DFT results

We ran r2SCAN+rVV10 on tetragonal P42/nmc Hf<sub>0.5</sub>Zr<sub>0.5</sub>O<sub>2</sub> with Ca substituting 6.25% of the cation sites and charge-compensating vacancies on 3.12% of the O sites (Hf<sub>15</sub>Zr<sub>15</sub>Ca<sub>2</sub>O<sub>62</sub> SQS supercell, one configuration, matched to the polar phase's (001) plane at 0% biaxial strain, own lowest-energy orientation) (remark: the tetragonal cell is distorted, and is tetragonal only on average) and found that its mean Bader charge of Ca is 1.60 e, its mean Bader charge of Hf is 2.72 e, its mean Bader charge of Zr is 2.69 e and its mean Bader charge of O is -1.36 e.
We ran r2SCAN+rVV10 on O-deficient, Ca-doped monoclinic ZrO<sub>2</sub> (P21/c), 6.25% of cation sites holding Ca and 3.12% of O sites empty for charge neutrality (σ = 0, single SQS configuration, Zr<sub>30</sub>Ca<sub>2</sub>O<sub>62</sub>) and found that its mean Bader charge of Ca is 1.57 e, its mean Bader charge of Zr is 2.68 e and its mean Bader charge of O is -1.35 e.
We ran r2SCAN+rVV10 on Ca-doped polar orthorhombic ZrO<sub>2</sub> (Pca2₁) with Ca on 3.12% of cation sites and charge-compensating vacancies on 1.56% of O sites ((111) thin film under +3% biaxial strain, one quasirandom Zr<sub>31</sub>CaO<sub>63</sub> supercell) and found that its mean Bader charge of Ca is 1.59 e, its mean Bader charge of Zr is 2.69 e and its mean Bader charge of O is -1.35 e.
When Ca-doped polar orthorhombic Hf<sub>0.5</sub>Zr<sub>0.5</sub>O<sub>2</sub> (Pca2₁) with Ca on 3.12% of cation sites and charge-compensating vacancies on 1.56% of O sites ((001) thin film under -3% biaxial strain, one quasirandom Zr<sub>16</sub>Hf<sub>15</sub>CaO<sub>63</sub> supercell) is calculated with r2SCAN+rVV10, the mean Bader charge of Ca is 1.57 e, the mean Bader charge of Hf is 2.72 e, the mean Bader charge of Zr is 2.68 e and the mean Bader charge of O is -1.35 e.
When tetragonal P42/nmc ZrO<sub>2</sub> with Ca substituting 6.25% of the cation sites and charge-compensating vacancies on 3.12% of the O sites (Zr<sub>30</sub>Ca<sub>2</sub>O<sub>62</sub> SQS supercell, one configuration, matched to the polar phase's (001) plane at -2% biaxial strain, own lowest-energy orientation) is calculated with r2SCAN+rVV10, the mean Bader charge of Ca is 1.59 e, the mean Bader charge of Zr is 2.69 e and the mean Bader charge of O is -1.35 e.
When tetragonal (P42/nmc) HfO2 with Ca on 3.12% of the cation sites and compensating vacancies on 1.56% of the O sites (clamped to the polar phase's (111) plane at -3% biaxial strain, in its own lowest orientation, one quasi-random Hf31CaO63 cell) is calculated with r2SCAN+rVV10 (remark: the tetragonal cell is distorted, and is tetragonal only on average), the mean Bader charge of Ca is 1.58 e, the mean Bader charge of Hf is 2.72 e and the mean Bader charge of O is -1.36 e.